{"formula": "shorted metal-ferroelectric-metal structure of Pca2_1 Hf0.5Zr0.5O2(001) with Ti-terminated TiN(111) as top and bottom electrodes", "case": "8 cation planes thick, ordered alloy, rock-salt TiN strained to fit the film, abrupt single-domain model, polarization counted from cubic fluorite, with 1 O added for each outermost cation at its top interface, polarized away from the top interface, at the interface that the polarization points toward", "xc": "r²SCAN+rVV10", "remark": "not checked against measurements; the film became distorted at an interface; the film reconstructed here", "surface density of contacts between the film's Zr and the electrode's Ti [per nm²]": 13.9, "length of the shortest contact between zirconium in the film and titanium in the electrode [Å]": 2.89, "mean separation of film Zr and electrode Ti atoms in contact across the interface [Å]": 3.37}